BaTaO3 (#221), (111) plane strained biaxially by +2% / PBEsol / density of states within about 0.2 eV of the Fermi level: 0.235 states/eV per atom / energy relative to the unstrained cell: 9.526 meV/atom / mean in-plane stress, positive in tension: 5.872 GPa
LiCd (#221) / PBEsol / density of states within about 0.2 eV of the Fermi level: 0.305 states/eV per atom